DFT results

At the DFT-r2SCAN level, ZrAgAl₂ (P4/mmm) (on the lattice of ZrCuAl2) shows a basal-plane ρλ of 16.34 10⁻¹⁶ Ω m² and a c-axis resistivity–mean free path product of 10.52 10⁻¹⁶ Ω m². According to vdW-DF3-opt2, ordered Cu₂HgSi₀.₅Ge₀.₅S₄ (Pm) (remark: doubtful: the gap is so narrow that the bands may be inverted) has an electron effective mass of 0.07 mₑ. According to HSE12, Pt₂Si (I4/mmm) (-2.4% biaxial strain in the (100) plane) has a calculated electronic band gap of 0.00 eV. According to BEEF-vdW, La₂PBr₂ (C2/m) has a calculated electronic band gap of 0.00 eV. At the PET-OMat-S (machine-learned potential) level, FeCu₂Ga₄ (I4/mmm) shows a bulk modulus K of 106 GPa. At the TM level, MgZn₂P₂ (P3̄m1) (remark: doubtful: the cell isn't fully relaxed) shows an orientationally averaged effective hole mass (harmonic average) of 0.350 mₑ. At the optB88-vdW level, Hf₃S₃Se₂Te (R3) (remark: without LO-TO splitting) shows a highest optical phonon frequency at Γ of 291 cm⁻¹. According to DFT-r2SCAN, ordered Ge₀.₅Si₀.₅NbSb (P4̄m2) has a lattice parameter a of 3.692 Å, a lattice parameter c of 8.228 Å, a density of 7.849 g/cm³ and a nearest-neighbor distance averaged over all atoms of 2.730 Å. At the PET-OMat-S (machine-learned potential) level, B3As2Sb (P3m1) (-2.25% biaxial strain in the (10-10) plane) shows a volume of 14.9 Å³ per atom. At the LDA (VWN) level, PdAg (Pmma) shows a near-Fermi-level density of states (DOS, window half-width ≈ 0.4 eV) of 0.651 states/eV per atom. According to DFT-r2SCAN, ordered Pb₂CdS₁.₅Se₁.₅ (C2/m) (+1.5% uniaxial strain along [010]) has a lowest optical-branch frequency at the BZ center (negative for an imaginary mode) of -37.18 cm⁻¹. According to HSE03, Fe₇Al₂ (P3̄m1) (remark: doubtful) has a volume of 12.7 Å³ per atom. According to DFT-PBEsol, CaGeF₆ (Fm3̄m) has a bulk modulus K of 65 GPa. At the MACE-MPA-0 (machine-learned potential) level, La₂CoGaSb (P4/mmm) shows a bulk modulus K of 54 GPa. At the optB88-vdW level, Ga3Al3TeSe2S3 (P31m) shows an excess enthalpy over a mechanical mixture of P3m1 GaAlTeS and P3m1 GaAlSeS of -1.136 meV atom⁻¹. According to r2SCAN+rVV10, HfNiGe (P6₃mc) has an E_f of -0.79 eV per atom.